Compound	Space group	Case	Functional	Result
hexagonal La2O2S	-	temperature: 300, grain: 20, mass of: O, mass: 4.0	Boltzmann equation in r2SCAN, with O's mass set to 4	mean lattice thermal conductivity in grains of 20 nm at 300 K by the Boltzmann equation in r2SCAN, with one element's mass changed 4.85 W/(m K)
Ca2ZnGe3	P63/mmc	-	r2SCAN	formation energy -0.58 eV per atom